First-principles data

At the B2GP-PLYP-D3(BJ)//ωB97X-D3(BJ) level, electron-impact ion-pair formation from gas-phase ZrF(OH) giving Zr(OH)⁺ and F⁻ (remark: not checked against measurements; a ground state's spin is unsure) shows a minimum energy thermochemically required for the reaction at 0 K of 9.45 eV.
At the B2GP-PLYP-D3(BJ)//ωB97X-D3(BJ) level, dissociative electron attachment to gas-phase TaF2Cl2 yielding TaFCl2⁻ + F (remark: not checked against measurements) shows a minimum energy thermochemically required for the reaction at 0 K of 4.64 eV.